{"compound": "molybdenum triboride", "space_group": "#166", "method": "r2SCAN meta-GGA", "G [GPa]": 234, "Young's modulus E [GPa]": 550}
{"compound": "As2Te2Se", "space_group": "C2/m", "method": "r2SCAN+D4", "G [GPa]": 15, "Young's modulus E [GPa]": 37}
{"compound": "C₆Ca", "space_group": "#191", "method": "r2SCAN meta-GGA", "G [GPa]": 93, "Young's modulus E [GPa]": 234}
{"compound": "Mg₆NSc₂", "space_group": "#164", "method": "r2SCAN meta-GGA", "G [GPa]": 38, "Young's modulus E [GPa]": 93}
{"compound": "Be₂Ni", "space_group": "#227", "method": "r2SCAN meta-GGA", "G [GPa]": 120, "Young's modulus E [GPa]": 291}
{"compound": "Na₂O₃P", "space_group": "#12", "method": "r2SCAN+rVV10", "G [GPa]": 28, "Young's modulus E [GPa]": 70}
{"compound": "CoPtW", "space_group": "#44", "method": "DFT (PBEsol)", "G [GPa]": 136, "Young's modulus E [GPa]": 357}
{"compound": "Ir₂O₆Sc", "space_group": "#162", "method": "r2SCAN meta-GGA", "G [GPa]": 51, "Young's modulus E [GPa]": 141}
{"compound": "GaV2O4", "space_group": "I41/amd", "method": "r2SCAN meta-GGA", "G [GPa]": 76, "Young's modulus E [GPa]": 203}
{"compound": "La₂S₅Sn", "space_group": "#55", "method": "r2SCAN meta-GGA", "G [GPa]": 38, "Young's modulus E [GPa]": 97}
{"compound": "Cu₂Na", "space_group": "#227", "method": "r2SCAN meta-GGA", "G [GPa]": 35, "Young's modulus E [GPa]": 89}
{"compound": "O₄TiV", "space_group": "#65", "method": "DFT (PBEsol)", "G [GPa]": 110, "Young's modulus E [GPa]": 284}
{"compound": "NaLaMn2As2O", "space_group": "P4/nmm", "method": "r2SCAN meta-GGA", "G [GPa]": 36, "Young's modulus E [GPa]": 90}
{"compound": "As₂KPZn₄", "space_group": "#123", "method": "r2SCAN meta-GGA", "G [GPa]": 20, "Young's modulus E [GPa]": 52}
{"compound": "PdGa2", "space_group": "Fm-3m", "method": "DFT-LDA", "G [GPa]": 20, "Young's modulus E [GPa]": 58}
{"compound": "Ba₃C₆Ni", "space_group": "#176", "method": "r2SCAN meta-GGA", "G [GPa]": 19, "Young's modulus E [GPa]": 51}